Calculated properties

We ran MACE-MPA-0 (machine-learned potential) on Ru2FeNi [C2/m, no. 12] (under biaxial strain of +2.4% in the (001) plane) and found that its strain energy Es is 14.28 meV/atom and its average in-plane stress (σxx + σyy)/2 (tensile > 0) is 7.237 GPa.
When AuAg9In2 [Cmmm, no. 65] (+2.4% (001) biaxial strain, out-of-plane dimension fixed) is calculated with PET-OMAD-S (machine-learned potential), the strain energy Es is 12.95 meV/atom and the average in-plane stress (σxx + σyy)/2 (tensile > 0) is 4.589 GPa.